transition-state theory on optB88-vdW//r²SCAN+rVV10 run on amorphous SiO2 with 4.1×10¹⁴ OH/cm², reaction O-H* + Ru(EtCp)2 → O-Ru(EtCp)* + EtCpH (Ru(EtCp)2 = bis(ethylcyclopentadienyl)ruthenium) at a full inhibitor layer of bis(dimethylamino)dimethylsilane (bound by SiMe2(NMe2)2 + H* → SiC4H12N* + C2H7N; 2.1 per nm²), less one molecule per cell,, lateral cell area 1.45 nm², under 10 Pa of gas (remark: not checked against measurements; one patch of a glass that a learned potential made; the reference layer relaxed to a lower form; the slab has a lower form; with estimated vibrations) finished: log10 of the net rate per site in s⁻¹, ignoring competing reactions (150 °C) = -19.4, log10 of the net rate per site in s⁻¹, ignoring competing reactions (250 °C) = -15.6, log10 of the net rate per site in s⁻¹, ignoring competing reactions (350 °C) = -12.9
transition-state theory on optB88-vdW//r²SCAN+rVV10 run on clean (110) facet of W, reaction MoCl5 → MoCl4* + Cl* at a full inhibitor layer of (dimethylamino)trimethylsilane (bound by SiMe3(NMe2) → SiC5H14N* + ½ H2; 2.0 per nm²), lateral cell area 1.48 nm², under 10 Pa of gas (remark: not checked against measurements; from a constrained structure, not a true saddle; the inhibitors move aside, over an unknown barrier; the product can fall back, so it assumes a further step that takes 1 s; with estimated vibrations) finished: log10 of the net rate per site in s⁻¹, ignoring competing reactions (250 °C) = -1.8, log10 of the net rate per site in s⁻¹, ignoring competing reactions (400 °C) = -1.2, log10 of the net rate per site in s⁻¹, ignoring competing reactions (550 °C) = -0.8
transition-state theory on r²SCAN+rVV10 run on amorphous Al2O3 with 7.2×10¹⁴ OH/cm², reaction O-H* + TiCl4 → O-TiCl3* + HCl, lateral cell area 1.11 nm², under 10 Pa of gas (remark: this method missed its lab check on sticking probabilities; one patch of a glass that a learned potential made; other bonds change too; the slab has a lower form; with estimated vibrations) finished: log10 of the net rate per site in s⁻¹, ignoring competing reactions (150 °C) = 4.3, log10 of the net rate per site in s⁻¹, ignoring competing reactions (250 °C) = 4.2, log10 of the net rate per site in s⁻¹, ignoring competing reactions (350 °C) = 4.2, log10 of the net rate per site in s⁻¹, ignoring competing reactions (450 °C) = 4.1
transition-state theory on rev-vdW-DF2//r²SCAN+rVV10 run on clean (0001) facet of Ru, reaction RuO4 → RuO3* + O* at a full inhibitor layer of aniline (bound by aniline → C6H6N* + ½ H2; 1.9 per nm²), lateral cell area 1.57 nm², under 10 Pa of gas (remark: not checked against measurements; an upper limit; with estimated vibrations) finished: log10 of the net rate per site in s⁻¹, ignoring competing reactions (150 °C) = 4.3, log10 of the net rate per site in s⁻¹, ignoring competing reactions (250 °C) = 4.3, log10 of the net rate per site in s⁻¹, ignoring competing reactions (350 °C) = 4.2
transition-state theory on rev-vdW-DF2//r²SCAN+rVV10 run on non-crystalline Si3N4 with 4.3 surface NH2 and 4.3 surface NH per square nanometer, reaction N-H* + Hf(NMe2)4 → N-Hf(NMe2)3* + HNMe2 (Hf(NMe2)4 = tetrakis(dimethylamido)hafnium) at a full inhibitor layer of HCOOH (bound by HCOOH + NH2* → CHO2* + NH3; 4.3 per nm²), lateral cell area 1.16 nm², under 10 Pa of gas (remark: not checked against measurements; an unconfirmed saddle; its edge-sharing tetrahedra may be unusually reactive; one patch of a glass that a learned potential made; the separated products may be too high; the slab has a lower form; with estimated vibrations) finished: log10 of the net rate per site in s⁻¹, ignoring competing reactions (150 °C) = -2.6, log10 of the net rate per site in s⁻¹, ignoring competing reactions (250 °C) = -3.0, log10 of the net rate per site in s⁻¹, ignoring competing reactions (350 °C) = -3.2
transition-state theory on r²SCAN+rVV10 run on amorphous HfO2 with 6.7×10¹⁴ OH/cm², reaction C4H12NSi* + H2 → C4H13NSi + H* at a full inhibitor layer of bis(dimethylamino)dimethylsilane (bound by SiMe2(NMe2)2 + H* → SiC4H12N* + C2H7N; 1.7 per nm²), lateral cell area 1.19 nm², under 10 Pa of gas (remark: this method missed its lab check on layers' densities and losses; from a constrained structure, not a true saddle; one patch of a glass that a learned potential made; with estimated vibrations) finished: log10 of the net rate per site in s⁻¹, ignoring competing reactions (150 °C) = -29.7, log10 of the net rate per site in s⁻¹, ignoring competing reactions (250 °C) = -23.7, log10 of the net rate per site in s⁻¹, ignoring competing reactions (350 °C) = -19.6, log10 of the net rate per site in s⁻¹, ignoring competing reactions (450 °C) = -16.7
transition-state theory on r²SCAN+rVV10 run on clean (100) surface of TiN, reaction [C6H4N3]* + Ru(EtCp)2 → EtCp* + [C6H4N3]Ru(EtCp)* (Ru(EtCp)2 = bis(ethylcyclopentadienyl)ruthenium) at a full inhibitor layer of benzotriazole (bound by benzotriazole → C6H4N3* + ½ H2; 5.0 per nm²), lateral cell area 1.78 nm², under 10 Pa of gas (remark: not checked against measurements; a surface atom is drawn up, over an unknown barrier; from a constrained structure, not a true saddle; its electronic state is in doubt; the final products' energy is unknown; with estimated vibrations) finished: log10 of the net rate per site in s⁻¹, ignoring competing reactions (150 °C) = -144.8, log10 of the net rate per site in s⁻¹, ignoring competing reactions (250 °C) = -117.3, log10 of the net rate per site in s⁻¹, ignoring competing reactions (350 °C) = -98.6